Simulation summary

formula	system	functional	remark	log10 of the net rate per site in s⁻¹, ignoring competing reactions (150 °C)	log10 of the net rate per site in s⁻¹, ignoring competing reactions (250 °C)	log10 of the net rate per site in s⁻¹, ignoring competing reactions (350 °C)	log10 of the net rate per site in s⁻¹, ignoring competing reactions (450 °C)
methyl-terminated amorphous SiO₂ with residual OH (2.8 Si-CH₃ and 1.4 OH per nm²), a model of SiOCH	reaction O-H* + SiH3(nBu) → O-SiH2(nBu)* + H2 (SiH3(nBu) = butylsilane), 1.45 nm² surface unit cell, gas-phase pressure of 10 Pa	transition-state theory on optB88-vdW//r2SCAN+rVV10	r2SCAN+rVV10 missed its lab check on sticking probabilities; one patch of a glass that a learned potential made; the slab may have a lower form	-10.9	-9.1	-7.9	-7.0